r²SCAN+rVV10 with HSE06 band edges gives the CuAu (101)/bixbyite-structured Sc2O3 (110) interface an electron barrier height of 2.71 eV. r²SCAN+rVV10 with HSE06 band edges predicts that Ag (111) [Fm-3m]/CoSb3 (110) [Im-3], coincidence cell 2 (remark: this method failed a lab check: a barrier's change between two metals on one substrate) has an electron barrier height of 0.723 eV and a hole barrier height of 0.0712 eV. r²SCAN+rVV10 with HSE06 band edges gives Ag(001) on SnO2(100) (rutile structure) an electron barrier height of -0.713 eV. Experimentally, Ag on SnO2 has a Schottky barrier for electrons of 0.65 eV (298 K, photoresponse). r²SCAN+rVV10 with HSE06 band edges gives P4/mbm Ta3B2(110) on Fm-3m CaO(100) (remark: this method failed a lab check: a barrier's change between two metals on one substrate) an electron barrier height of 1.28 eV and a hole barrier height of 4.03 eV. r²SCAN+rVV10 with HSE06 band edges predicts that Ni2B (110) [I4/mcm]/KI (100) [Fm-3m] (remark: this method failed a lab check: a barrier's change between two metals on one substrate) has an electron barrier height of 1.42 eV and a hole barrier height of 3.29 eV. r²SCAN+rVV10 with HSE06 band edges predicts that Al (111) [Fm-3m]/ZnO2H2 (010) [P212121] (remark: this method failed a lab check: a barrier's change between two metals on one substrate) has an electron barrier height of 0.665 eV and a hole barrier height of 4.26 eV. r²SCAN with HSE06 band edges predicts that Bi on GaSb(001) (remark: this method failed a lab check: a barrier's change between two contacts on one III–V crystal; this method failed a lab check: a barrier's change between two nitrides or other such compounds on Si or Ge) has an electron barrier height of 0.362 eV and a hole barrier height of 0.176 eV. Experimentally, Bi on GaSb has a Schottky barrier for electrons of 0.2 eV (300 K, n-type, highest reported value). r²SCAN+rVV10 with HSE06 band edges gives CuAu3 (100) [Pm-3m]/AgLaOS (102) [P4/nmm] (remark: this method failed a lab check: a barrier's change between two metals on one substrate) an electron barrier height of 1.25 eV and a hole barrier height of 1.15 eV. r²SCAN+rVV10 with HSE06 band edges gives ScPt3 (100) [Pm-3m]/As2Te3 (100) [C2/m] (remark: this method failed a lab check: a barrier's change between two metals on one substrate) an electron barrier height of 0.466 eV and a hole barrier height of 0.199 eV. r²SCAN+rVV10 with HSE06 band edges gives TmAu (111) [Pm-3m]/CuI (111)A [F-43m], coincidence cell 2 (remark: this method failed a lab check: a barrier's change between two metals on one substrate; 4f levels left out) an electron barrier height of 1.17 eV and a hole barrier height of 1.38 eV. r²SCAN+rVV10 with HSE06 band edges predicts that Fm-3m ScAs(100) on P41212 MgAs4(101) (remark: this method failed a lab check: a barrier's change between two metals on one substrate) has an electron barrier height of 1.03 eV and a hole barrier height of 0.370 eV. r²SCAN+rVV10 with HSE06 band edges gives the Sn (100)/Hf-terminated orthorhombic perovskite-structured SrHfO3 (101) interface an electron barrier height of 2.28 eV. r²SCAN with hybrid band edges predicts that Ta0.6Al0.4O2.1/GaN (remark: a learned potential made the glass; this method failed a lab check: barrier for electrons) has an electron injection barrier of 1.79 eV. r²SCAN+rVV10 with HSE06 band edges gives TmTl (110) [Pm-3m]/MgGeN2 (010) [Pna21] (remark: this method failed a lab check: a barrier's change between two metals on one substrate; 4f levels left out) an electron barrier height of 1.97 eV and a hole barrier height of 2.20 eV. r²SCAN+rVV10 with HSE06 band edges gives ML WSSe (S side down)/TaSe2 (remark: this method failed a lab check: a barrier's change between two contacts, against spectra) an electron barrier height of 1.38 eV and a hole barrier height of 0.549 eV. r²SCAN+rVV10 with HSE06 band edges predicts that Ta5N6 (10-10) [P63/mcm]/Ba2OTe (001) [P4/nmm] (remark: this method failed a lab check: a barrier's change between two metals on one substrate) has an electron barrier height of 0.965 eV and a hole barrier height of 1.45 eV. r²SCAN+rVV10 with HSE06 band edges gives SmRh (100) [Pm-3m]/Gd3BiO3 (20-1) [C2/m] (remark: this method failed a lab check: a barrier's change between two metals on one substrate; 4f levels left out) an electron barrier height of 0.951 eV and a hole barrier height of -0.329 eV. r²SCAN+rVV10 with HSE06 band edges predicts that Hf3Al3C5 (0001) [P63/mmc]/MgSiAs2 (100) [I-42d] (remark: this method failed a lab check: a barrier's change between two metals on one substrate) has an electron barrier height of 0.829 eV and a hole barrier height of 0.928 eV. r²SCAN+rVV10 with HSE06 band edges predicts that ML HfSe2/Au (111) (remark: this method failed a lab check: a barrier's change between two contacts, against spectra) has an electron barrier height of 0.256 eV and a hole barrier height of 0.880 eV. r²SCAN+rVV10 with HSE06 band edges predicts that P63mc MoN(10-10) on R-3m NaLuS2(10-14) (remark: this method failed a lab check: a barrier's change between two metals on one substrate) has an electron barrier height of 0.836 eV and a hole barrier height of 2.41 eV. r²SCAN+rVV10 with HSE06 band edges gives Nb6C5 (110) [C2/m]/BaO2 (110) [I4/mmm] (remark: this method failed a lab check: a barrier's change between two metals on one substrate) an electron barrier height of 1.51 eV and a hole barrier height of 2.34 eV. r²SCAN+rVV10 with HSE06 band edges predicts that WB2 (0001) [P63/mmc]/TlInSe2 (100) [I4/mcm] (remark: this method failed a lab check: a barrier's change between two metals on one substrate) has an electron barrier height of 0.130 eV and a hole barrier height of 0.819 eV. r²SCAN+rVV10 with HSE06 band edges predicts that NbP (001) [I41md]/AgGaSe2 (110) [I-42d] (remark: this method failed a lab check: a barrier's change between two metals on one substrate) has an electron barrier height of 0.490 eV and a hole barrier height of 0.899 eV. r²SCAN+rVV10 with HSE06 band edges predicts that Pt (111) [Fm-3m]/TeO3 (0001) [R-3c] (remark: this method failed a lab check: a barrier's change between two metals on one substrate) has an electron barrier height of 0.321 eV and a hole barrier height of 2.83 eV. r²SCAN+rVV10 with HSE06 band edges predicts that Au (111) [Fm-3m]/ZrO2 (210) [Pca21] (remark: this method failed a lab check: a barrier's change between two metals on one substrate) has an electron barrier height of 2.61 eV and a hole barrier height of 2.89 eV. Experimentally, Au on ZrO2 has a Schottky barrier for electrons of 3.5 eV (ALD film on (100) Si, internal photoemission). r²SCAN+rVV10 with HSE06 band edges gives R32 Ni3S2(10-11) on Fm-3m Li2O(111), fit 2 (remark: this method failed a lab check: a barrier's change between two metals on one substrate) an electron barrier height of 4.58 eV and a hole barrier height of 2.09 eV. r²SCAN+rVV10 with HSE06 band edges predicts that Fm-3m TiC(100) on P-4m2 Ga2AsP(100) [zincblende (110)], fit 3 (remark: this method failed a lab check: a barrier's change between two metals on one substrate) has an electron barrier height of 0.941 eV and a hole barrier height of 0.819 eV. r²SCAN+rVV10 with HSE06 band edges gives Pm-3m VTc(100) on Pnma LaAsTe(101) (remark: this method failed a lab check: a barrier's change between two metals on one substrate) an electron barrier height of 0.251 eV and a hole barrier height of 0.204 eV. r²SCAN+rVV10 with HSE06 band edges predicts that the Ag (001)/rock salt-structured KBr (001) interface has an electron barrier height of 2.12 eV. In experiments on Ag on KBr, the Schottky barrier for electrons is 4.3 eV (single crystal, evaporated Ag contact, photoelectric threshold and Fowler analysis, internal photoemission). r²SCAN+rVV10 with HSE06 band edges gives Pt (100) [Fm-3m]/ZnAl2S4 (100) [Fd-3m] (remark: this method failed a lab check: a barrier's change between two metals on one substrate) an electron barrier height of 1.30 eV and a hole barrier height of 2.11 eV. r²SCAN+rVV10 with HSE06 band edges predicts that monolayer MoSSe (S side down) on Au(111) (remark: this method failed a lab check: a barrier's change between two contacts, against spectra) has an electron barrier height of 0.450 eV and a hole barrier height of 1.50 eV. r²SCAN+rVV10 with HSE06 band edges gives Co2B (101) [I4/mcm]/AlInAs2 (100) [P-4m2] [zincblende (110)] (remark: this method failed a lab check: a barrier's change between two metals on one substrate) an electron barrier height of 0.345 eV and a hole barrier height of 1.05 eV.